crystal, symmetry, functional, remark, excess enthalpy over a mechanical mixture of Amm2 AuAg5 and Amm2 PtAg5 [meV per atom]
PtAuAg10, "Cm, monoclinic", r²SCAN, doubtful: it includes the strain energy of another functional's geometry, -5.670